Ti at the Σ5 symmetric tilt GB in bcc W with boundary plane (310) and tilt axis [001] (taking the place of tungsten atoms, 3.15 solute atoms per square nanometre) was studied in PBEsol + Landauer transport (remark: the same calculation in r2SCAN missed its lab check on pure metals' clean boundaries; the solute hardly binds there; the solute's site lies off the boundary plane; may not be converged), where its RA_doped − RA_clean equals 0.14 fΩ m², its areal resistance equals 1.16 fΩ m², its mean probability of electron backscattering at the interface equals 52.6 % and its Landauer conductance divided by cross-sectional area equals 0.4514 ×10¹⁵ S/m². Within PBEsol+SOC + Landauer transport, Cu at the Σ9 (221)[1-10] symmetric tilt grain boundary in fcc Ir (substituting for Ir, 4.51 solute atoms per nm²) (remark: the same calculation in r2SCAN missed its lab check on pure metals' clean boundaries; may not be converged) is found to have a RA_doped − RA_clean of 0.117 fΩ m², an areal resistance of 0.789 fΩ m², a mean probability of electron backscattering at the interface of 59.6 % and a Landauer conductance divided by cross-sectional area of 0.7560 ×10¹⁵ S/m². Within LAK + Landauer transport, Mo at the Σ5 (210)[001] symmetric tilt grain boundary in fcc Cu (taking the place of copper atoms, 7.0 solute atoms per square nanometre) (remark: the same calculation in r2SCAN missed its lab check on pure metals' clean boundaries; may not be converged) is found to have a RA_doped − RA_clean of 0.916 fΩ m², an areal resistance of 1.06 fΩ m², a mean probability of electron backscattering at the interface of 55.1 % and a Landauer conductance divided by cross-sectional area of 0.5188 ×10¹⁵ S/m². substitutional Sn on Ni sites at the Σ3 (111)[11̄0] STGB in CsCl-structured NiAl (number of solute atoms per unit GB area = 1.76 nm⁻²) was studied in PBEsol + Landauer transport (remark: the same calculation in r2SCAN missed its lab check on pure metals' clean boundaries; may not be converged), where its RA_doped − RA_clean equals 0.124 fΩ m², its areal resistance equals 0.803 fΩ m², its mean probability of electron backscattering at the interface equals 46.6 % and its Landauer conductance divided by cross-sectional area equals 0.5798 ×10¹⁵ S/m². F at the Σ11 (113)[1-10] symmetric tilt grain boundary in fcc Al (substituting for Al, 2.52 solute atoms per nm²) was studied in r²SCAN + Landauer transport (remark: this method missed its lab check on pure metals' clean boundaries; may not be converged), where its RA_doped − RA_clean equals 0.138 fΩ m², its areal resistance equals 0.484 fΩ m², its mean probability of electron backscattering at the interface equals 41.1 % and its Landauer conductance divided by cross-sectional area equals 0.8477 ×10¹⁵ S/m². Within r²SCAN + Landauer transport, the manganese-containing [11̄0] symmetric tilt boundary Σ11(113) in bcc molybdenum (taking the place of molybdenum atoms, 3.04 solute atoms per square nanometre) (remark: this method missed its lab check on pure metals' clean boundaries; the functionals differ widely on the added resistance; what a magnetic solute adds depends strongly on the functional; the functionals differ on the solute's moment; may not be converged) is found to have a RA_doped − RA_clean of 0.116 fΩ m², an areal resistance of 0.973 fΩ m², a mean probability of electron backscattering at the interface of 54.3 % and a Landauer conductance divided by cross-sectional area of 0.5579 ×10¹⁵ S/m². Within r²SCAN + Landauer transport, Ru replacing Si at a (101) twin boundary in NiSi (MnP-type) (number of solute atoms per unit GB area = 0.99 nm⁻²) (remark: this method missed its lab check on pure metals' clean boundaries; a lower structure may exist; may not be converged) is found to have a RA_doped − RA_clean of 0.74 fΩ m², an areal resistance of 2.42 fΩ m², a mean probability of electron backscattering at the interface of 60.1 % and a Landauer conductance divided by cross-sectional area of 0.2486 ×10¹⁵ S/m². Ag at the Σ11 (113)[11̄0] STGB of Rh (fcc) (taking the place of rhodium atoms, 1.19 solute atoms per square nanometre) was studied in PBEsol + Landauer transport (remark: the same calculation in r2SCAN missed its lab check on pure metals' clean boundaries; may not be converged), where its RA_doped − RA_clean equals 0.046 fΩ m², its areal resistance equals 0.247 fΩ m², its mean probability of electron backscattering at the interface equals 36.7 % and its Landauer conductance divided by cross-sectional area equals 1.486 ×10¹⁵ S/m².